Q: What does r2SCAN ΔSCF on r2SCAN+rVV10 geometries give for a surface O atom (bonded to Si, and to Si of the adsorbate; 0.3 Å below the adsorbate-free surface's top heavy atom) beside the adsorbed product of the step O-SiH3* + N2H4 → O-SiH2(NHNH2)* + H2 (earlier: SiH3(NiPr2) binds at O-H and loses NiPr2 as HNiPr2) on low-cristobalite SiO2 (101) facet terminated by single silanols at 4.9/nm² (at a coverage of 0.61/nm²) (remark: its lab check passed, but had no case like this; the product may have lower forms)?
A: The O 1s BE (vs. E_vac of the adsorbate-free surface, one-point calibration to experiment) is 537.83 eV, the O 1s core-level shift with respect to the substrate line is -0.14 eV, the initial-state contribution to the O 1s core-level shift relative to the substrate peak is -0.11 eV and the final-state contribution to the O 1s core-level shift relative to the substrate peak is -0.03 eV.

Q: What does HSE06 ΔSCF on r2SCAN+rVV10 geometries give for an O atom (bonded to C; one of 5 alike) of intact adsorbed Mo(CO)6 on amorphous HfO2 with 6.7 F per nm² (coverage 0.84 per nm²) (remark: its lab check passed, but had no case like this; one small patch, and a learned potential made the glass; the surface is metastable, as it has a lower form)?
A: The O 1s BE (vs. E_vac of the adsorbate-free surface, one-point calibration to experiment) is 539.85 eV and the O 1s core-level shift with respect to the substrate line is 4.23 eV.

Q: What does PBEsol ΔSCF on r2SCAN+rVV10 geometries give for a surface O atom (bonded to 2 Zn, and to Ti of the adsorbate; 1.6 Å below the adsorbate-free surface's top heavy atom) beside reacted TiCl4 (split into Cl3Ti (on F, O and Zn) and Cl (on Zn)) on fluorinated wurtzite-phase ZnO(10-10) carrying 11.9 F/nm² (at a coverage of 0.75/nm²) (remark: its lab check passed, but had no case like this; the surface is metastable, as it has a lower form; other products may be lower)?
A: The O 1s BE (vs. E_vac of the adsorbate-free surface, one-point calibration to experiment) is 537.80 eV and the O 1s core-level shift with respect to the substrate line is 0.61 eV.

Task: estimate the HSE06 ΔSCF on r2SCAN+rVV10 geometries result for a surface O atom (bonded to H and 2 Al, and to Zr of the adsorbate; donating an H bond to O; 1.2 Å below the adsorbate-free surface's top heavy atom) beside intact adsorbed Zr(NMe2)4 on amorphous Al2O3 with 7.2 OH per nm² (coverage 0.45 per nm²) (remark: its lab check passed, but had no case like this; one small patch, and a learned potential made the glass; the surface is metastable, as it has a lower form; at best metastable, as a reacted form is lower).
Answer: O 1s BE (vs. E_vac of the adsorbate-free surface, one-point calibration to experiment) 537.21 eV and O 1s core-level shift with respect to the substrate line 1.22 eV